Calculated properties

crystal; symmetry; case; method; remark; activation energy for Mo-vacancy-mediated diffusion at equilibrium under Mo-rich conditions, referenced to the most stable site [eV]; equilibrium activation energy for diffusion by the Mo vacancy mechanism, relative to its most stable site (N-rich limit) [eV]
orthorhombic molybdenum mononitride; #62; Sc impurity, Δμ_i ≤ 0 and vacancy E_f ≥ 0 as the only bounds on the rich limits, no limits from other compounds; RPBE on r2SCAN geometries; "the same calculation in r2SCAN missed its lab check; the perfect host can distort, which makes this less sure; this route is in doubt"; 2.95; 2.51